Computed values

amorphous SiO2 with 4.1 OH per nm², reaction [C6H6O3P]* + Ru(tmm)(CO)3 → [C6H6O3P]Ru(tmm)(CO)2* + CO (Ru(tmm)(CO)3 = tricarbonyl(trimethylenemethane)ruthenium) at a full inhibitor layer of phenylphosphonic acid (bound by PhPO3H2 + OH* → PC6H6O3* + H2O; 3.4 per nm²), less one molecule per cell,, 1.45 nm² cell, gas at 10 Pa | transition-state theory on ωB97M-V//r²SCAN+rVV10 (remark: not checked against measurements; an unconfirmed saddle; one patch of a glass that a learned potential made; the slab has a lower form; with estimated vibrations) | log10 of the net turnover frequency in s⁻¹ at 150 °C, neglecting competing reactions -10.8 | log10 of the net turnover frequency in s⁻¹ at 250 °C, neglecting competing reactions -8.8 | log10 of the net turnover frequency in s⁻¹ at 350 °C, neglecting competing reactions -7.5
Ru(10-10) (clean surface), reaction [C5H14NSi]* + Ru(EtCp)2 → EtCp* + [C5H14NSi]Ru(EtCp)* (Ru(EtCp)2 = bis(ethylcyclopentadienyl)ruthenium) at a full inhibitor layer of (dimethylamino)trimethylsilane (bound by SiMe3(NMe2) → SiC5H14N* + ½ H2; 2.2 per nm²), A = 0.92 nm², P = 10 Pa | transition-state theory on r²SCAN+rVV10 (remark: not checked against measurements; from a constrained structure, not a true saddle; its electronic state is in doubt; r2SCAN+rVV10's magnetism here may be an artefact; the final products' energy is unknown; with estimated vibrations) | log10 of the net turnover frequency in s⁻¹ at 150 °C, neglecting competing reactions -42.7 | log10 of the net turnover frequency in s⁻¹ at 250 °C, neglecting competing reactions -34.7 | log10 of the net turnover frequency in s⁻¹ at 350 °C, neglecting competing reactions -29.2
W(110) with a (2×1) overlayer of 0.5 ML O in threefold hollow sites, reaction Ru(EtCp)2 → C14H17Ru* + H* (by C-H scission, on the surface's metal atoms; Ru(EtCp)2 = bis(ethylcyclopentadienyl)ruthenium) at a full inhibitor layer of (dimethylamino)trimethylsilane (bound by SiMe3(NMe2) → SiC3H9* + C2H6N*; 1.2 per nm²), A = 1.70 nm², P = 10 Pa | transition-state theory on r²SCAN+rVV10 (remark: not checked against measurements; assumes that the H is carried off; with estimated vibrations) | log10 of the net turnover frequency in s⁻¹ at 150 °C, neglecting competing reactions -4.5 | log10 of the net turnover frequency in s⁻¹ at 250 °C, neglecting competing reactions -3.8 | log10 of the net turnover frequency in s⁻¹ at 350 °C, neglecting competing reactions -3.3
amorphous HfO2 with 6.7 OH per nm², reaction O-H* + Hf(NMe2)4 → O-Hf(NMe2)3* + HNMe2 (Hf(NMe2)4 = tetrakis(dimethylamido)hafnium) at a full inhibitor layer of 1-octanethiol (bound by OctSH + OH* → C8H17S* + H2O; 4.2 per nm²), less one molecule per cell,, 1.19 nm² cell, gas at 10 Pa | transition-state theory on r²SCAN+rVV10 (remark: not checked against measurements; a surface atom is drawn up, over an unknown barrier; an unconfirmed saddle; one patch of a glass that a learned potential made; the separated products may be too high; with estimated vibrations) | log10 of the net turnover frequency in s⁻¹ at 150 °C, neglecting competing reactions -18.2 | log10 of the net turnover frequency in s⁻¹ at 250 °C, neglecting competing reactions -15.8 | log10 of the net turnover frequency in s⁻¹ at 350 °C, neglecting competing reactions -14.1
clean (100) surface of TiN, reaction Mo(CO)6 → Mo(CO)5* + CO* at a full inhibitor layer of octylphosphonic acid (bound by OctPO3H2 → PC8H18O3* + ½ H2; 5.0 per nm²), less one molecule per cell,, A = 1.78 nm², P = 10 Pa | transition-state theory on r²SCAN+rVV10 (remark: not checked against measurements; a surface atom is drawn up, over an unknown barrier; from a constrained structure, not a true saddle; its electronic state is in doubt; the final products' energy is unknown; with estimated vibrations) | log10 of the net turnover frequency in s⁻¹ at 150 °C, neglecting competing reactions -78.4 | log10 of the net turnover frequency in s⁻¹ at 250 °C, neglecting competing reactions -63.8 | log10 of the net turnover frequency in s⁻¹ at 350 °C, neglecting competing reactions -53.8